Formula & System & Functional & Remark & Shortest distance from the molecule's Ru to the surface's Ru [Å] & Shortest distance from the molecule's C to the surface's Ru [Å] & Elongation of the molecule's most stretched Ru-C bond on adsorption [%] & Net Bader charge of the adsorbed molecule [e] \\
\hline
bare Ru(0001) & bis(ethylcyclopentadienyl)ruthenium adsorbed, 1.01 nm² cell & r2SCAN+rVV10 & crowded by its periodic images; the adsorbed molecule has a nearly broken bond & 2.46 & 2.14 & 82 & -0.47 \\